Compound	Case	Theory	Remark	Initial-state O 1s binding-energy shift (relative to its element's mean in the defect-free film) [eV]	Initial-state O 1s binding-energy shift (relative to the same atom without the defect) [eV]
amorphous In-Ga-Zn oxide (In:Ga:Zn = 1:3:2)	O atom (bonded to 2 Ga and 1 Zn; 3.53 Å from the defect) at interstitial H (charge -1; as H on metal; nearest metals Ga at 1.6 Å, Zn at 2.3 Å, Zn at 2.4 Å, Ga at 2.7 Å and Zn at 3.1 Å)	DFT (r2SCAN)	not checked against measurements; a learned potential made the glass; usually not the lowest form at this charge; without the cell's charged background, about 0.2 eV higher per unit of positive charge; with the core hole its sign may differ	0.94	0.10
a-In-Ga-O (cation ratio In:Ga = 3:1)	O atom (bonded to 2 In and 1 Ga; 3.17 Å from the defect) at interstitial H (charge -1; as H on metal; nearest metals In at 1.8 Å, In at 2.1 Å, In at 2.8 Å, In at 2.9 Å and In at 3.5 Å)	DFT (r2SCAN)	not checked against measurements; a learned potential made the glass; usually not the lowest form at this charge; without the cell's charged background, about 0.2 eV higher per unit of positive charge; with the core hole its sign may differ	-0.06	-0.17
a-Ga-Zn-O (cation ratio Ga:Zn = 1:1)	O atom (bonded to 2 Ga and 2 Zn; to 1 Ga and 2 Zn without the defect; 2.74 Å from the defect) at interstitial H (charge -1; as a hydroxyl; nearest metals Ga at 2.4 Å, Zn at 2.5 Å, Zn at 2.5 Å, Ga at 2.8 Å and Ga at 3.0 Å)	DFT (r2SCAN)	not checked against measurements; a learned potential made the glass; metals trap two of the electrons; without the cell's charged background, about 0.2 eV higher per unit of positive charge; with the core hole its sign may differ	0.09	0.46
amorphous oxide with a metal composition of In:Ga:Zn = 1:2:1	O atom (bonded to 2 In and 2 Ga; 3.90 Å from the defect) at interstitial H (charge +1; as a hydroxyl; nearest metals Zn at 2.4 Å, Ga at 2.4 Å, In at 2.6 Å, In at 2.6 Å and In at 2.7 Å)	DFT (r2SCAN)	not checked against measurements; a learned potential made the glass; without the cell's charged background, about 0.2 eV higher per unit of positive charge; with the core hole its sign may differ	0.99	0.19
amorphous In-Ga-Zn oxide (In:Ga:Zn = 2:1:3)	O atom (bonded to 3 Zn; to 1 In and 3 Zn without the defect; 1.49 Å from the defect) at interstitial H (charge +1; as a hydroxyl; nearest metals In at 2.4 Å, Zn at 2.4 Å, Zn at 2.5 Å, Zn at 2.6 Å and Zn at 2.7 Å)	DFT (r2SCAN)	not checked against measurements; a learned potential made the glass; without the cell's charged background, about 0.2 eV higher per unit of positive charge; with the core hole its sign may differ	0.01	-0.22
a-In-Ga-O (cation ratio In:Ga = 1:2)	O atom (bonded to 2 In and 1 Ga; 2.65 Å from the defect) at an O vacancy holding one H (charge -1; as H on metal; the missing O was bonded to 1 In and 3 Ga; nearest metals Ga at 1.4 Å, Ga at 2.0 Å, Ga at 2.3 Å, In at 3.1 Å and Ga at 3.3 Å)	DFT (r2SCAN)	not checked against measurements; a learned potential made the glass; metals trap two of the electrons, and in HSE06 such forms are almost never as stable as charge +1; without the cell's charged background, about 0.2 eV higher per unit of positive charge; with the core hole its sign may differ	-0.23	0.19
a-In-Zn-O (cation ratio In:Zn = 1:2)	O atom (bonded to 3 In and 1 Zn; 3.28 Å from the defect) at an O vacancy (charge 0; the missing O was bonded to 3 Zn; nearest metals Zn at 1.5 Å, Zn at 1.7 Å, Zn at 1.7 Å, Zn at 2.9 Å and Zn at 3.2 Å)	DFT (r2SCAN)	not checked against measurements; a learned potential made the glass; with the core hole its sign may differ	-0.41	0.01
amorphous InGaZnO4	O atom (bonded to 1 In and 3 Zn; 3.42 Å from the defect) at an O vacancy (charge +2; the missing O was bonded to 4 Zn; nearest metals Zn at 2.3 Å, Zn at 2.4 Å, Zn at 2.4 Å, Zn at 3.3 Å and Zn at 3.4 Å)	DFT (r2SCAN)	not checked against measurements; a learned potential made the glass; without the cell's charged background, about 0.2 eV higher per unit of positive charge; with the core hole its sign may differ	0.54	0.33
amorphous oxide with a metal composition of In:Ga:Zn = 1:1:2	O atom (bonded to 2 Ga and 1 Zn; 3.51 Å from the defect) at an O vacancy (charge +2; the missing O was bonded to 1 Ga and 2 Zn; nearest metals Zn at 2.4 Å, Zn at 2.5 Å, Ga at 3.0 Å, Zn at 3.1 Å and Ga at 3.3 Å)	DFT (r2SCAN)	not checked against measurements; a learned potential made the glass; without the cell's charged background, about 0.2 eV higher per unit of positive charge; with the core hole its sign may differ	0.24	-0.09
a-In-Zn-O (cation ratio In:Zn = 1:3)	O atom (bonded to 4 Zn; 3.06 Å from the defect) at interstitial H (charge -1; as H on metal; nearest metals Zn at 1.6 Å, Zn at 1.7 Å, Zn at 2.0 Å, Zn at 2.6 Å and Zn at 3.4 Å)	DFT (r2SCAN)	not checked against measurements; a learned potential made the glass; usually not the lowest form at this charge; without the cell's charged background, about 0.2 eV higher per unit of positive charge; with the core hole its sign may differ	-0.18	-0.01
a-Ga-Zn-O (cation ratio Ga:Zn = 5:1)	O atom (bonded to 3 Ga; 2.54 Å from the defect) at an O vacancy (charge +2; the missing O was bonded to 2 Ga and 1 Zn; nearest metals Ga at 2.1 Å, Ga at 2.5 Å, Zn at 2.6 Å, Ga at 2.9 Å and Ga at 3.3 Å)	DFT (r2SCAN)	not checked against measurements; a learned potential made the glass; includes a lasting rearrangement of the glass; without the cell's charged background, about 0.2 eV higher per unit of positive charge; with the core hole its sign may differ	0.47	0.07
a-In-Zn-O (cation ratio In:Zn = 1:1)	O atom (bonded to 3 In and 1 Zn; 1.84 Å from the defect) at interstitial H (charge -1; as a hydroxyl; nearest metals Zn at 2.5 Å, Zn at 2.7 Å, In at 2.8 Å, In at 2.8 Å and In at 3.0 Å)	DFT (r2SCAN)	not checked against measurements; a learned potential made the glass; it may ionize in a larger cell; metals trap two of the electrons, and in HSE06 such forms are almost never as stable as charge +1; without the cell's charged background, about 0.2 eV higher per unit of positive charge; with the core hole its sign may differ	-0.20	0.14
amorphous In-Ga oxide (In:Ga = 1:1)	O atom (bonded to 1 In and 2 Ga; 3.02 Å from the defect) at an O vacancy with one H 3.2 Å away (charge -1; as H on metal; the missing O was bonded to 1 In and 2 Ga; the metals nearest to the vacant site are In at 1.7 Å, Ga at 1.7 Å, Ga at 2.2 Å, Ga at 2.6 Å and Ga at 3.5 Å)	DFT (r2SCAN)	not checked against measurements; a learned potential made the glass; metals trap two of the electrons, and in HSE06 such forms are almost never as stable as charge +1; includes a lasting rearrangement of the glass; without the cell's charged background, about 0.2 eV higher per unit of positive charge; with the core hole its sign may differ	0.10	0.01
a-In-Zn-O (cation ratio In:Zn = 2:1)	O atom (bonded to 2 In and 2 Zn; 3.42 Å from the defect) at an O vacancy holding one H (charge -1; as H on metal; the missing O was bonded to 4 In; nearest metals In at 2.0 Å, In at 2.2 Å, In at 2.3 Å, In at 2.6 Å and Zn at 3.5 Å)	DFT (r2SCAN)	not checked against measurements; a learned potential made the glass; it may ionize in a larger cell; metals trap two of the electrons, and in HSE06 such forms are almost never as stable as charge +1; without the cell's charged background, about 0.2 eV higher per unit of positive charge; with the core hole its sign may differ	0.54	-0.09
amorphous In-Ga-Zn oxide (In:Ga:Zn = 1:4:1)	O atom (bonded to 1 In, 1 Ga and 1 Zn; 3.59 Å from the defect) at an O vacancy holding one H (charge -1; as H on metal; the missing O was bonded to 1 In, 1 Ga and 1 Zn; nearest metals Ga at 1.5 Å, In at 1.8 Å, Zn at 2.3 Å, In at 3.4 Å and Ga at 3.6 Å)	DFT (r2SCAN)	not checked against measurements; a learned potential made the glass; metals trap two of the electrons, and in HSE06 such forms are almost never as stable as charge +1; without the cell's charged background, about 0.2 eV higher per unit of positive charge; with the core hole its sign may differ	-0.67	-0.15
a-In-Zn-O (cation ratio In:Zn = 5:1)	O atom (bonded to 3 In; 3.26 Å from the defect) at an O vacancy holding one H (charge +1; as H on metal; the missing O was bonded to 3 In; nearest metals In at 2.1 Å, In at 2.3 Å, In at 2.4 Å, Zn at 3.1 Å and In at 3.8 Å)	DFT (r2SCAN)	not checked against measurements; a learned potential made the glass; without the cell's charged background, about 0.2 eV higher per unit of positive charge; with the core hole its sign may differ	-0.33	0.20
a-Ga-Zn-O (cation ratio Ga:Zn = 1:2)	O atom (bonded to 4 Zn; 3.33 Å from the defect) at an O vacancy with one H 3.9 Å away (charge -1; as H on metal; the missing O was bonded to 4 Zn; the metals nearest to the vacant site are Zn at 1.6 Å, Zn at 1.8 Å, Zn at 1.9 Å, Zn at 2.1 Å and Zn at 2.9 Å)	DFT (r2SCAN)	not checked against measurements; a learned potential made the glass; it may ionize in a larger cell; metals trap two of the electrons, and in HSE06 such forms are almost never as stable as charge +1; without the cell's charged background, about 0.2 eV higher per unit of positive charge; with the core hole its sign may differ	-0.21	-0.11
a-In-Ga-O (cation ratio In:Ga = 1:5)	O atom (bonded to 3 Ga; 2.93 Å from the defect) at an O vacancy (charge 0; the missing O was bonded to 3 Ga; nearest metals Ga at 1.4 Å, Ga at 1.8 Å, Ga at 2.2 Å, Ga at 3.4 Å and Ga at 3.4 Å)	DFT (r2SCAN)	not checked against measurements; a learned potential made the glass; with the core hole its sign may differ	0.12	0.24
amorphous Ga2O3	O atom (bonded to 3 Ga; 3.68 Å from the defect) at interstitial H (charge -1; as a hydroxyl; nearest metals Ga at 2.4 Å, Ga at 2.4 Å, Ga at 2.5 Å, Ga at 3.0 Å and Ga at 3.2 Å)	DFT (r2SCAN)	not checked against measurements; a learned potential made the glass; metals trap two of the electrons; without the cell's charged background, about 0.2 eV higher per unit of positive charge; with the core hole its sign may differ	-0.53	0.08
amorphous oxide with a metal composition of In:Ga:Zn = 2:1:2	O atom (bonded to 2 In and 2 Zn; 3.95 Å from the defect) at interstitial H (charge -1; as a hydroxyl; nearest metals Zn at 2.3 Å, Zn at 2.4 Å, In at 2.4 Å, Zn at 2.5 Å and Ga at 3.3 Å)	DFT (r2SCAN)	not checked against measurements; a learned potential made the glass; it may ionize in a larger cell; metals trap two of the electrons, and in HSE06 such forms are almost never as stable as charge +1; without the cell's charged background, about 0.2 eV higher per unit of positive charge; with the core hole its sign may differ	0.30	0.18
a-In-Ga-O (cation ratio In:Ga = 2:1)	O atom (bonded to 3 In; 3.27 Å from the defect) at an O vacancy (charge +2; the missing O was bonded to 3 In and 1 Ga; nearest metals In at 2.4 Å, Ga at 2.5 Å, In at 2.5 Å, In at 2.6 Å and Ga at 3.3 Å)	DFT (r2SCAN)	not checked against measurements; a learned potential made the glass; includes a lasting rearrangement of the glass; without the cell's charged background, about 0.2 eV higher per unit of positive charge; with the core hole its sign may differ	0.20	0.11
amorphous oxide with a metal composition of In:Ga:Zn = 3:2:1	O atom (bonded to 3 In and 1 Ga; 2.60 Å from the defect) at interstitial H (charge -1; as H on metal; nearest metals In at 1.8 Å, In at 1.9 Å, In at 2.7 Å, In at 3.0 Å and Zn at 3.2 Å)	DFT (r2SCAN)	not checked against measurements; a learned potential made the glass; usually not the lowest form at this charge; without the cell's charged background, about 0.2 eV higher per unit of positive charge; with the core hole its sign may differ	0.15	-0.21
a-Ga-Zn-O (cation ratio Ga:Zn = 2:1)	O atom (bonded to 1 Ga and 3 Zn; 2.39 Å from the defect) at an O vacancy holding two H (charge 0; as two H on metals; the missing O was bonded to 2 Ga and 1 Zn; nearest metals Ga at 1.7 Å, Ga at 1.9 Å, Zn at 2.0 Å, Zn at 3.0 Å and Ga at 3.1 Å)	DFT (r2SCAN)	not checked against measurements; a learned potential made the glass; with the core hole its sign may differ	0.41	0.35
amorphous oxide with a metal composition of In:Ga:Zn = 1:3:6	O atom (bonded to 4 Zn; 3.53 Å from the defect) at interstitial H (charge -1; as a hydroxyl; nearest metals Zn at 2.5 Å, Zn at 2.6 Å, In at 2.7 Å, In at 2.8 Å and In at 3.1 Å)	DFT (r2SCAN)	not checked against measurements; a learned potential made the glass; metals trap two of the electrons, and in HSE06 such forms are almost never as stable as charge +1; without the cell's charged background, about 0.2 eV higher per unit of positive charge; with the core hole its sign may differ	0.09	0.09